According to HSE06, as a correction to r²SCAN+rVV10, a (010) slab of As1 O4 V1 (space group Pbcn) (remark: a learned potential puts a cut that couldn't be used 0.06 J/m² lower; the crystal distorts in a learned potential) has an ionisation energy by HSE06 of 9.13 eV and an electron affinity by HSE06 of 5.29 eV.